Calculated properties

unsupported (001) thin film of brookite-phase TiO2 with 6 cation layers, indexed using lattice constants 9.2 × 5.4 × 5.1 Å, double-sided O adsorption as peroxo species, +2 O per face per lateral cell of 50 Å²
functional: r2SCAN+rVV10
remark: not checked against measurements; these methods wrongly put other TiO2 phases below rutile
relative energy (bulk P42/mnm rutile plus free O2 at 0 K taken as zero): 409.0 meV per cation
total energy of the uncleaved crystal relative to that of bulk rutile (space group P42/mnm): -15.8 meV per cation